According to r2SCAN+rVV10, K2AcUSe4 [P2/m] has a conduction-band effective mass at 4° from the a axis of 0.32 m_e, an electron effective mass along [010] of 0.39 m_e and an electron effective mass at 4° from the normal to the ab plane of 0.82 m_e.

According to r2SCAN+rVV10, C4H6O6Zn [P21/c] has an electron effective mass along a of 0.98 m_e and a me* (⊥ ab) of 16 m_e.

According to r2SCAN+rVV10, K4NdDy3Te8 [R-3m] has an ab-plane effective electron mass of 0.45 m_e and an electron effective mass along c of 0.78 m_e.

At the r2SCAN+U level, MnGa2O4 [C2/m] shows an electron effective mass along c of 0.29 m_e, an electron effective mass along [010] of 0.30 m_e and an effective mass of electrons normal to the (100) plane of 0.34 m_e.

At the r²SCAN level, Ba2Au2HgH6 [C2/m] shows a conduction-band effective mass at 2° from the c axis of 0.25 m_e, an electron effective mass along [010] of 0.53 m_e and an effective electron mass at 2° to the a* axis of 2.8 m_e.

According to r²SCAN, Sr2CaPuO6 [P21/c] has an electron effective mass along c of 13 m_e, an electron effective mass along [010] of 21 m_e and an effective mass of electrons normal to the (100) plane of 22 m_e.

At the r2SCAN+rVV10 level, C6H14N2O9 [C2/c] shows an electron effective mass along [010] of 2.0 m_e, an effective electron mass at 8° to the a* axis of 6.6 m_e and a conduction-band effective mass at 8° from the c axis of 9.5 m_e.

According to r2SCAN+rVV10, C38H32F2N2Si2 [P-1] has a conduction-band effective mass 14° off the ac-plane normal of 1.3 m_e and a conduction-band effective mass at 12° from the a axis of 7.6 m_e.

According to r²SCAN, InBF4 [Pmn21] has an electron effective mass along [010] of 0.75 m_e, an electron effective mass along a of 0.98 m_e and an electron effective mass along c of 1.1 m_e.

At the r²SCAN level, Ba2ZnB6O12 [P-1] shows an electron effective mass at 3° from the normal to the ab plane of 0.60 m_e, a conduction-band effective mass at 14° from the a axis of 0.71 m_e and a conduction-band effective mass 18° off the ac-plane normal of 0.73 m_e.

At the r2SCAN+U+rVV10 level, NaTlNiCl6 [P-31c] shows an ab-plane effective electron mass of 1.2 m_e and an electron effective mass along c of 2.1 m_e.

At the r2SCAN+rVV10 level, C14H15BrN2O4 [P21] shows an electron effective mass along [010] of 1.8 m_e and an electron effective mass along a of 1.8 m_e.

At the r2SCAN+U level, Sr3CaCoO6 [R-3c] shows an ab-plane effective electron mass of 5.2 m_e and an electron effective mass along c of 5.7 m_e.

At the r²SCAN level, Y2CdF8 [C2/m] shows an electron effective mass along [010] of 0.65 m_e, a conduction-band effective mass at 7° from the c axis of 0.84 m_e and an effective electron mass at 7° to the a* axis of 1.1 m_e.

According to r2SCAN+rVV10, β-SnSe has an electron effective mass along [010] of 0.073 m_e, an electron effective mass along c of 0.76 m_e and an electron effective mass along a of 1.4 m_e.

According to r2SCAN+rVV10, Zr3Sn2Se8 [C2/m] has a conduction-band effective mass at 14° from the a axis of 0.28 m_e, an electron effective mass along [010] of 0.37 m_e and an electron effective mass at 14° from the normal to the ab plane of 3.8 m_e.